DFT results

C24H16O4 in C2 by r²SCAN+rVV10 shifted to the HSE06 gap => onset of direct absorption at 1 per μm 3.82 eV, computed onset above band gap 0.12 eV, onset of direct absorption at 10 per μm 4.44 eV, direct absorption at 589 nm 0.00 per μm, efficiency of an ideal solar cell 0.5 μm thick by direct absorption 0.3 %
K2NiCl2F2 in C2/m by r²SCAN+U => hole mass (along b) 4.0 m_e, hole mass (at 11° from [10−1]) 4.7 m_e, hole mass (at 25° from [101]) 10 m_e